First-principles data

Formula & Symmetry & System & Theory & Remark & Mean electronic relative permittivity & Long-wavelength refractive index (mean over directions) & experiment \\
\hline
Ba3SiSe3SO & Cm & - & DFT (r2SCAN) & - & 4.580 & 2.140 & - \\
AgNO3 & R-3c & +4.5% shear strain between [0001] and [11-20] & DFT (PBEsol) & - & 4.081 & 2.020 & unstrained AgNO3 (Pbca): refractive index 1.744 (293 K) \\
GaRbBrCl2 & P1 & - & r2SCAN+D3(BJ)-ATM & - & 2.635 & 1.623 & - \\
AgK2SbO4 & I-4 & +2% (001) biaxial strain & DFT (PBEsol) & doubtful & 3.895 & 1.974 & - \\